DFT results

| Crystal | Space group | Theory | Average nearest-neighbor distance around Te (CN = 4) [Å] | Average nearest-neighbor distance around S (CN = 4) [Å] |
|---|---|---|---|---|
| monoclinic Cu2HgSiTeS3 | Cm, no. 8 | HSE | 2.600 | 2.369 |